Calculated properties

r2SCAN meta-GGA gives Ti6Co2Ni (Fmmm) a N(E_F) of 0.71 per eV per atom. r2SCAN meta-GGA gives RbBe2F5 (C2) a Be quadrupolar coupling constant C_Q (absolute value) of 0.461 MHz and a highest Be NQR frequency of 0.231 MHz. r²SCAN+rVV10 predicts that GaCl3 (C2/m) has an energy separation between the two highest valence bands of 0.00 eV. r2SCAN meta-GGA predicts that K2SiO2(NH2)2 (P21/c) has an energy separation between the two highest valence bands of 0.00 eV. r²SCAN+rVV10 predicts that Ta3TeI7 (P3m1) has a NN Ta–Te separation of 2.71 Å and a NN Ta–I separation of 2.74 Å. r2SCAN meta-GGA gives CeRu3B2 (P6/mmm) a single-crystal elastic constant C11 of 408 GPa, a single-crystal elastic constant C12 of 175 GPa, a single-crystal elastic constant C13 of 147 GPa, a single-crystal elastic constant C33 of 406 GPa and a single-crystal elastic constant C44 of 96.4 GPa. r2SCAN meta-GGA predicts that ErBi2O4I (P4/mmm) has a ratio of bulk modulus to shear modulus of 1.74, a compressional wave velocity of 3.87 km s⁻¹, a transverse sound velocity of 2.21 km s⁻¹, a mean sound velocity v_m of 2.45 km s⁻¹, a θ_Debye of 277 K and a κ_L,min of 0.66 W m-1 K-1. r2SCAN meta-GGA predicts that La2Ga3Al5 (Ibam) has a spectral width of the hyperbolic regime of 0.00 eV and an average interband ε₂ between 800 and 2500 nm of 46. r²SCAN+rVV10 predicts that RbScGeTe3 (P21/m) has an average Bader charge of Rb of 0.79 e, an average Bader charge of Sc of 1.70 e, an average Bader charge of Ge of 0.31 e and an average Bader charge of Te of -0.94 e. r2SCAN meta-GGA predicts that FeNi2 (Cmcm) has a Fe 3d PDOS at E_F (states/eV/Fe atom) of 0.64 and a Ni 3d PDOS at E_F (states/eV/Ni atom) of 0.44. r²SCAN + spin-orbit coupling predicts that Mn4InSnC2 (P-6m2) has a magnetic anisotropy energy density of 0.43 MJ/m³ and a magnetic anisotropy energy (MAE) of 0.071 meV per magnetic atom. r²SCAN+rVV10 gives Fr3Al2As3 (P21/m) a number of 3p electrons per aluminum atom in filled states of 1.8, a number of 4s electrons per arsenic atom in filled states of 1.6, an occupied As 4s band centre relative to the VBM of -9.72 eV, a number of 4p electrons per arsenic atom in filled states of 4.3 and an occupied As 4p band centre relative to the VBM of -1.69 eV.